| crystal | space group | case | functional | remark | result |
|---|---|---|---|---|---|
| PtAu | P4/mmm | indium substituting for gold (next to 8 Au and 4 Pt), 1 of 12 replaced | PBEsol | - | a-axis lattice constant 2.828 angstrom; length of lattice vector c 12.07 angstrom; average distance from the dopant site to its 12 nearest neighbors 2.864 angstrom; change in average atomic volume 0.642 % |
| NbMoS4 | P-6m2 | neutral H interstitial, 24-atom cell | GFN1-xTB (tight binding) | - | density of electronic states g(E) within roughly 0.4 eV on either side of the Fermi level 0.343 states/eV per atom |
| Heusler Ni₂MnIn (110) surface | - | 6.3 Å slab | PBEsol | - | mean nearest-neighbor separation 2.499 angstrom; slab thickness between the outermost nuclei 4.778 angstrom; min. internuclear distance 2.430 angstrom |
| CoAl (10-10) surface | R-3m | 4.7 Å slab | PBE | - | surface energy per unit area 1.5 J m-2 |
| Bi₅SbTe₈Se | - | 2D sheet | r2SCAN | - | mean nearest-neighbor separation 3.030 angstrom; height difference Δz between the highest and lowest atoms 7.592 angstrom; a-axis lattice constant 4.358 angstrom; lattice parameter b 22.65 angstrom; mean bond length at the Te site for 3-fold coordination 3.122 angstrom; mean bond length at the Se site for 3-fold coordination 2.855 angstrom |
| Al₃BN₄ | P-42m | neutral interstitial aluminum, biaxially strained by +2.4% in the (001) plane, supercell of 32 atoms, pure-element chemical potentials | PET-OMat-S (machine-learned potential) | - | defect formation energy 4.3 eV |
| Sn₃Se₅S | - | 2D sheet | MACE-MPA-0 (machine-learned potential) | - | formation enthalpy -0.4 eV atom⁻¹ |
| Zn₃WN₄ | Pmn2₁ | - | LDA | doubtful | electron effective mass m* 1.47 m₀ |